Computed values

| Compound | Space group | Theory | Reflectance (450 nm) [%] | Reflectance (550 nm) [%] | Reflectance (633 nm) [%] | Reflectance (650 nm) [%] |
|---|---|---|---|---|---|---|
| La6Sb2TeS3 | C2/m | r2SCAN+rVV10 | 30 | 25 | 23 | 23 |
| BaRuIrB2 | I-4m2 | r2SCAN meta-GGA | 32 | 36 | 35 | 34 |